DFT results

K2MgH3F (space group Immm), at 3 GPa by DFT (PBEsol) => computed smallest direct gap 3.934 eV
trigonal Mg2GeO4 (space group P-3m1) by DFT (r2SCAN) => formation energy -2.50 eV/atom
orthorhombic Ba2ZnO3 (space group Pnma) by rigid-ion Morse (force field) => shear modulus (Hill average) 35.92 GPa, Young's modulus (Hill average) 91.68 GPa, Poisson's ratio (Hill average) 0.276, longitudinal speed of sound in a polycrystal 4.289 km/s, transverse speed of sound in a polycrystal 2.386 km/s, elastic Debye temperature 307.5 K
Hf3TiAl2C2 (space group P3m1) by DFT (r2SCAN) => density of states within about 0.2 eV of the Fermi level 0.295 states/eV per atom